Computed values

- TaRh3, film, in (0001) orientation,, about 11 Å thick: PBEsol vacuum work function 5.04 eV
- CdSbI [P21/m], sheet, 1 layer: LDA E_vac − E_VBM 5.16 eV
- Sc4Ru2GaSn [R-3m], Al substituting for Ga, 1 in 4: r²SCAN unit-cell parameter a 4.682 Å, c-axis lattice parameter 23.06 Å, mean distance between the dopant and its 8 nearest neighbours 2.847 Å, volume change per atom 0.227 %
- WSnS4 [C2/m], sheet, 1 layer: LDA (remark: doubtful: it includes the strain energy of another functional's geometry) ΔEf -0.40 eV/atom
- magnesium bismuthide [R-3c, rhombohedral], (0001) facet, 14.3 Å film: LAK computed band gap Eg 0.61 eV; vs experiment: Mg3Bi2 (amorphous): optical gap = 0.26 eV (film, 85 K, as deposited, unannealed, optical absorption)
- NaAuSe2 [P21/c]: HSE06 computed band gap Eg 1.68 eV
- L10 AuCu [P4/mmm, tetragonal], Co_{Cu} defect, 1 in 16: mBEEF (remark: doubtful) spin polarization P close to the Fermi level -4.69 %
- MgAuIn [F-43m, cubic], Ag_{In} defect, 1 in 16: optB88-vdW (remark: doubtful: it includes the strain energy of another functional's geometry) substitution energy E_sub 0.58 eV
- BaAgSbSe3 [P21/m, monoclinic], (0 1 0) facet, 6.3 Å film: HSE06 EA 3.48 eV
- NbVMoSi [Ama2, orthorhombic]: r²SCAN average distance d_avg from Nb to the 14 nearest atoms 2.848 Å
- Ag2AlGaSTe3 [P1]: OFR2 reciprocal of the direction-averaged inverse hole effective mass 0.265 m₀, E_mix (ref. Ag2Ga2STe3 and Ag2Al2STe3, both C2) 0.586 meV/atom
- KAuTe2 [P4/mbm, tetragonal], (1 0 0) facet, 16.1 Å film: SCAN+rVV10 EA 4.25 eV
- Sn2Ge6Se7Te [Pm, monoclinic], neutral V_{Se} defect (site 4 of 7), 32-atom cell: HSE06 computed largest gap near EF 0.487 eV, computed E_LUMO − E_HOMO 0.487 eV
- TaIr2Cu [P4/mmm, tetragonal], Hf_{Ta} defect, 1 in 8: HSE06 electronic density of states near the Fermi level (within about 0.4 eV) 0.137 states/eV per atom
- LaScNi2Ga2 [P-3m1, trigonal], (10-10) facet, 7.4 Å film: SOGGA (remark: doubtful: the cells may differ in a second way, such as a distortion that only some of them made, so their differences needn't come from the stated change) electronic density of states near the Fermi level (within about 0.2 eV) 0.645 states/eV per atom
- CaCuSn [P4/nmm, tetragonal]: r²SCAN+rVV10 electronic density of states near the Fermi level (within about 0.4 eV) 0.451 states/eV per atom
- Pt2NiCu5 [Pmmm, orthorhombic], neutral Cu_{Pt} defect, 32-atom cell, from the pure elements: vdW-DF-cx (remark: doubtful: it includes the strain energy of another functional's geometry) E_form 0.40 eV
- Mg4ZnSe5 [I-4m2, tetragonal], (1 0 0) facet, 6.2 Å film: PBEsol EA 3.58 eV
- Ti3VAl2C2 [P-3m1, trigonal]: LDA (remark: doubtful: it includes the strain energy of another functional's geometry) ΔEf -0.73 eV/atom
- ZrGe2N4 [Cc]: r²SCAN+D3(BJ) ΔEf -0.66 eV/atom
- ZrTi2SnSe8 [C2/m, monoclinic], ultrathin sheet, 2 layers: HSE06+D3(BJ) (remark: doubtful: the cells may differ in a second way, such as a distortion that only some of them made, so their differences needn't come from the stated change) electronic density of states near the Fermi level (within about 0.2 eV) 0.062 states/eV per atom
- Ni3Ti-type TiPd3, Au_{Pd} defect (site 1 of 2), 1 in 36: r²SCAN unit-cell parameter a 5.511 Å, c-axis lattice parameter 9.017 Å, mean distance between the dopant and its 12 nearest neighbours 2.784 Å, volume change per atom 0.404 %
- Na2MnSnSe4 [I-4, tetragonal], neutral V_{Sn} defect, 32-atom cell: SCAN+rVV10 total spin magnetic moment of the cell 0.000 Bohr magnetons, highest spin magnetic moment among all atomic sites 3.932 Bohr magnetons
- Ag2IrF6 [P-31m]: SevenNet-l3i5 (machine-learned potential) (remark: doubtful: the cell is unstable against strain in DFT) second-order elastic constant C11 56.93 GPa, second-order elastic constant C12 47.71 GPa, second-order elastic constant C13 49.27 GPa, second-order elastic constant C33 64.88 GPa, second-order elastic constant C44 -0.89 GPa